Simulation summary

magnesium aluminum nitride (Mg3AlN3) (space group P4/mmm, No. 123) by DFT (PBEsol) => elastic stiffness constant C33 238.6 GPa, elastic stiffness constant C44 12.26 GPa, Poisson's ratio (Voigt–Reuss–Hill average) 0.361